{"formula": "Ge2In2Te5", "sg": "#164", "xc": "SOGGA", "remark": "doubtful: it includes the strain energy of another functional's geometry", "formation energy [eV per atom]": -0.16}